Computed values

Crystal; System; Method; Remark; E_TS relative to the separated reactants [eV]; Reaction barrier from the adsorbed state [eV]; Increase in TS energy caused by the inhibitor, relative to the uninhibited surface, each at its best site [eV]
amorphous SiO₂ with 4.1 OH per 100 Å² of surface; "reaction O-H* + MoO2Br2 → O-MoO2Br* + HBr at a full inhibitor layer of bis(dimethylamino)dimethylsilane (bound by SiMe2(NMe2)2 + H* → SiC4H12N* + C2H7N; 2.1 per nm²), A = 1.45 nm² per cell"; rev-vdW-DF2//r²SCAN+rVV10; "not checked against measurements; an unconfirmed saddle; one patch of a glass that a learned potential made; the slab has a lower form"; 0.22; 0.92; 0.07